Calculated properties

| Compound | Space group | System | Method | Remark | Result |
|---|---|---|---|---|---|
| HfZrBa2O6 | P4/mmm, No. 123 | at the lattice parameters of Pb2ZrHfO6 | GGA-PBE | doubtful | hole mass (harmonic mean over directions) 1.191 m_e |
| TiZr2S6 | P-3m1, No. 164 | - | MACE-MPA-0 (machine-learned potential) | - | volume 17.8 Å³/atom |
| Co2Nb | Fd-3m, No. 227 | - | GGA-PBEsol | - | bulk modulus 261 GPa |
| Rb6BiAs | P4/mmm | at 1.5 GPa | PBE+D3 | - | hole mass (harmonic mean over directions) 0.860 m_e |